We ran DFT (PBEsol) on Nb2PtNi [P21/m] (on the lattice of Hf2PtNi) and found that its density of electronic states g(E) within roughly 0.2 eV on either side of the Fermi level is 1.108 states/eV per atom.

We ran r2SCAN meta-GGA on Ni7AlGe2 [I4/mmm] and found that its density of electronic states g(E) within roughly 0.2 eV on either side of the Fermi level is 0.438 states/eV per atom.

We ran HSE06 hybrid DFT on BaCa6 [R-3] and found that its density of electronic states g(E) within roughly 0.2 eV on either side of the Fermi level is 1.161 states/eV per atom.

We ran r2SCAN meta-GGA on Mn2NiIn3 [P4/mmm] (+2% biaxial strain in the (110) plane) and found that its density of electronic states g(E) within roughly 0.2 eV on either side of the Fermi level is 0.518 states/eV per atom, its spin polarisation in the vicinity of the Fermi level is -38.43 % and its maximum local spin moment is 3.601 μB.